| Compound | Space group | Case | Method | Result | experiment |
|---|---|---|---|---|---|
| monoclinic La₂SiO₅ | - | O-site H (site 4 of 5), 1 in 40 | AM05 | calculated max. energy gap near EF 3.889 eV; calculated energy of the lowest unoccupied state relative to the highest occupied state 0.447 eV | La2SiO5 (P21/c): optical gap = 4.94 eV (undoped, indirect Tauc plot, diffuse reflectance) |
| K₂TlBr₃(010) | Immm | 16.3 Å film | hybrid DFT (HSE06) | calculated Eg (direct) 4.626 eV | - |